With r2SCAN meta-GGA, we obtain for MoWIrCu (No. 22) a N(E) within ~0.4 eV of E$_{F}$ of 0.894 states/eV per atom, a max. Γ phonon freq. (computed cell) of 230.1 cm-1 and a formation energy referenced to the I4/mmm phases of W$_{2}$IrCu and Mo$_{2}$IrCu of -4.916 meV per atom. Calculations on Sn$_{5}$GeSi$_{3}$C$_{3}$ (No. 8) ((010)-plane biaxial strain: +2%, cell clamped out of plane) with DFT-LDA yield a N(E) within ~0.4 eV of E$_{F}$ of 0.105 states/eV per atom, a total energy per atom referenced to zero strain of 10.96 meV per atom and an average in-plane stress (σ$_{xx}$ + σ$_{yy}$)/2 (tensile > 0) of 4.272 GPa. With DFT-LDA, we obtain for Ge4S2Se5Te (P3m1) a N(E) within ~0.4 eV of E$_{F}$ of 0.359 states/eV per atom. With r²SCAN+SOC, we obtain for Nb$_{10}$GaGe (No. 12) a N(E) within ~0.4 eV of E$_{F}$ of 0.825 states/eV per atom. Calculations on Pt$_{4}$Ag$_{6}$LiAu (No. 139) with r2SCAN meta-GGA (remark: doubtful) yield a N(E) within ~0.4 eV of E$_{F}$ of 0.412 states/eV per atom. Calculations on CdNSe$_{3}$ (No. 148) with optB88-vdW yield a N(E) within ~0.4 eV of E$_{F}$ of 0.214 states/eV per atom. With DFT (PBEsol), we obtain for Zr3CuAu2Ga3Sn3 (P-1) (-3% biaxial strain in the (010) plane) a N(E) within ~0.4 eV of E$_{F}$ of 0.414 states/eV per atom, a total energy per atom referenced to zero strain of 19.44 meV per atom and an average in-plane stress (σ$_{xx}$ + σ$_{yy}$)/2 (tensile > 0) of -5.847 GPa. With HSEsol, we obtain for Rh$_{2}$PdAuNi$_{4}$Ge$_{4}$ (No. 107) (biaxially strained by -0.8% in the (001) plane) a N(E) within ~0.4 eV of E$_{F}$ of 0.166 states/eV per atom, a total energy per atom referenced to zero strain of 1.623 meV per atom and an average in-plane stress (σ$_{xx}$ + σ$_{yy}$)/2 (tensile > 0) of -2.526 GPa.